PET-OMAD-S+D3(BJ) (machine-learned potential) run on NaMgP in P6₃mc, #186 finished: E_form = -0.42 eV atom⁻¹
DFT-PBEsol run on MgAl in R3̄m, #166, +1.5% axial strain in the [11̄00] direction finished: average DOS within approximately ±0.2 eV of the Fermi level = 0.411 states/eV per atom, Fermi velocity averaged over the Fermi surface = 11.81 10⁵ m/s, strain energy Es = 1.062 meV atom⁻¹, uniaxial stress σ (positive in tension) = 1.267 GPa
DFT (LDA) run on Si₃GeSn₂ in Imm2, #44, biaxially strained by -2% in the (001) plane finished: atomic volume = 23.3 Å3/atom
MACE-MPA-0 (machine-learned potential) run on Fe₂Ni₅ in R3̄m, #166 finished: bulk modulus = 189 GPa
rev-vdW-DF2 run on zinc-blende SnC in F-43m finished: E_form = 0.75 eV atom⁻¹
DFT-r2SCAN run on TiVO₄ in I4₁md, #109 (remark: doubtful: it includes the strain energy of another functional's geometry) finished: E_form = -2.96 eV atom⁻¹
MACE-MPA-0 (machine-learned potential) run on PbBeS₂ in R3m, #160 finished: C11 = 83.16 GPa, C12 = 31.63 GPa, C13 = 18.78 GPa, C33 = 90.51 GPa, C44 = -26.76 GPa
PET-OMat-S (machine-learned potential) run on TiSiC₂ in P6₃mc, #186, +3% [0001] uniaxial strain, lateral dimensions fixed finished: strain energy Es = 11.30 meV atom⁻¹, uniaxial stress σ (positive in tension) = 9.768 GPa